Calculated properties

Calculations on PtAuNiGa [P4/nmm, tetragonal] (1 + 1 superlattice) with HSE (remark: doubtful: it includes the strain energy of another functional's geometry) yield a formation energy from the elements of -0.32 eV atom⁻¹.
With r²SCAN, we obtain for TaMnNi2 [I4/mmm] (remark: doubtful: two programs disagree under PBEsol) an imaginary refractive index (193 nm) of 2.461.